Simulation summary

Task: estimate the mBEEF result for a neutral Al vacancy (site 2 of 4) in Sc2GaAl5N8 (space group Cm) (64-atom cell).
Answer: total magnetization of the cell 3.001 Bohr magnetons and largest on-site spin moment 0.544 Bohr magnetons

Task: estimate the DFT-HSE06 result for the (010) face of KNO₂ (space group P2₁/c) (9.5 Å film).
Answer: mean nearest-neighbour (NN) spacing 1.612 angstrom, slab thickness between the outermost nuclei 7.930 angstrom and smallest interatomic separation 1.238 angstrom

Task: estimate the DFT-r2SCAN result for Ga substituting for Ge in Zr3CuAl3Ge2 (space group P-62m) (1 in 6).
Answer: density of electronic states g(E) within roughly 0.4 eV on either side of the Fermi level 0.338 states/eV per atom

Q: What does DFT-HSE06 give for the (110) face of Fe₂Ge (space group I4/mmm) (10.8 Å film)?
A: The density of electronic states g(E) within roughly 0.2 eV on either side of the Fermi level is 0.285 states/eV per atom, the spin polarization near EF is 1.75 % and the largest on-site spin moment is 3.159 Bohr magnetons.